DFT results

Q: What does r2SCAN with HSE06 band edges give for TaSi2 on InAlAs2(001) (remark: this method failed a lab check: a barrier's change between two contacts on one III–V crystal; this method failed a lab check: a barrier's change between two nitrides or other such compounds on Si or Ge)?
A: The electron barrier is 0.41 eV and the hole barrier is 0.95 eV.

Q: What does r2SCAN+rVV10 with HSE06 band edges give for the tetragonal AlInP2 (112) [zincblende (110)]/tetragonal Ga2AsP (100) [zincblende (110)] heterojunction, coincidence cell 3 (remark: not checked against measurements)?
A: The valence offset (film less substrate) is -0.47 eV and the conduction offset (film less substrate) is -0.04 eV.

Task: estimate the r2SCAN+rVV10 result for cubic boron phosphide (111)B grown on hexagonal lithium peroxide (0001).
Answer: work of separation 2.82 J/m², shortest distance across 1.30 Å and interface dipole 1.75 eV

Task: estimate the r2SCAN+rVV10 result for orthorhombic gadolinium scandate (110) grown on rhombohedral CaPdF6 (01-12).
Answer: work of separation 1.01 J/m², shortest distance across 2.14 Å and interface dipole -1.07 eV